{"formula": "tetragonal Ba2CeNbN4", "sg": "#99", "xc": "r²SCAN", "calculated energy gap [eV]": 0.00}
{"formula": "hexagonal Ta36AuSi17C18", "sg": "#187", "xc": "r²SCAN", "E_f [eV/atom]": -0.53}
{"formula": "rhombohedral Sr3(AsO4)2", "sg": "#166", "xc": "r2SCAN+rVV10", "calculated density [g cm⁻³]": 5.04, "E_compound − E_competing phases [meV per atom]": -174, "E_coh [eV/atom]": 5.26}
{"formula": "trigonal Ni2Rh3Pt10Ag3", "sg": "#164", "xc": "r²SCAN", "magnetic moment [μB per atom]": 0.29}
{"formula": "VW11O33", "sg": "P1", "xc": "r²SCAN", "E_f [eV/atom]": -2.31}
{"formula": "monoclinic GaHf6N3 (20-1) surface", "sg": "#11", "xc": "r²SCAN", "remark": "on (20−1), next to Hf", "r2SCAN E_act for H2_ads dissociation [eV]": 0.00, "r²SCAN co-adsorption energy of adjacent H2 fragments [eV]": -2.38, "transition-state energy ETS for dissociative adsorption of H2 (r²SCAN) [eV]": -0.39}
{"formula": "Na3Nb3MoO12", "sg": "R-3", "xc": "r²SCAN", "calculated density [g cm⁻³]": 4.07, "E_compound − E_competing phases [meV per atom]": 40, "E_coh [eV/atom]": 5.86}
{"formula": "KZr3N4", "sg": "R-3m", "xc": "r2SCAN+rVV10", "E_f [eV/atom]": -1.70}
{"formula": "tetragonal LiBaAl3N4", "sg": "#88", "xc": "r²SCAN", "high-frequency dielectric constant ε∞ (r2SCAN)": 4.98}
{"formula": "cubic Nd2Ir2O7", "sg": "#227", "xc": "r²SCAN", "calculated density [g cm⁻³]": 9.28}
{"formula": "orthorhombic AlAsO4", "sg": "#65", "xc": "r²SCAN", "calculated density [g cm⁻³]": 5.13, "E_coh [eV/atom]": 5.14, "experiment": "AlAsO4 (trigonal, P3121): density = 3.25 g/cm³ (298 K)"}
{"formula": "tetragonal Zn3CoSe4", "sg": "#121", "xc": "r²SCAN", "maximum on-site magnetic moment [μ_B]": 2.38, "magnetization [T]": 0.00, "energy of the lowest non-ferromagnetic order relative to the ferromagnetic state [meV per magnetic atom]": -16}
{"formula": "orthorhombic Mo2GaB2", "sg": "#59", "xc": "r²SCAN", "E_f [eV/atom]": -0.40}
{"formula": "trigonal RePt2", "sg": "#164", "xc": "r2SCAN+rVV10", "E_f [eV/atom]": -0.07}
{"formula": "rhombohedral Rb3SnBr6", "sg": "#148", "xc": "r2SCAN+rVV10", "volume [Å³/atom]": 38.5}
{"formula": "tetragonal BaSr2AlO4F", "sg": "#140", "xc": "r²SCAN", "calculated Eg^dir [eV]": 5.18}
{"formula": "NiP", "sg": "P63/mmc", "xc": "r²SCAN", "magnetic moment [μB per atom]": 0.00}
{"formula": "tetragonal GaAl2Sb3", "sg": "#119", "xc": "r²SCAN", "calculated density [g cm⁻³]": 4.62, "E_compound − E_competing phases [meV per atom]": 3, "E_coh [eV/atom]": 3.20}
{"formula": "Mg3Ni20B6", "sg": "Fm-3m", "xc": "r²SCAN", "calculated density [g cm⁻³]": 7.61, "E_compound − E_competing phases [meV per atom]": -10, "E_coh [eV/atom]": 4.94, "density of states at the Fermi level [per eV per atom]": 0.46}
{"formula": "tetragonal ZrSe (110) surface", "sg": "#109", "xc": "r2SCAN+rVV10", "work function φ [eV]": 3.13}
{"formula": "rhombohedral Th(CN2)2", "sg": "#148", "xc": "HSE", "calculated Eg^dir [eV]": 4.59}
{"formula": "rhombohedral LaBi7Sc8O24", "sg": "#146", "xc": "r²SCAN", "volume [Å³/atom]": 13.7}
{"formula": "Cu3SbTe4", "sg": "I-42m", "case": "(111) surface", "xc": "r2SCAN+rVV10", "E_surf [J m-2]": 0.44}
{"formula": "tetragonal Ag2MgSiSe4 (001) surface", "sg": "#82", "xc": "r2SCAN+rVV10", "remark": "may be polar", "E_surf [J m-2]": 0.62}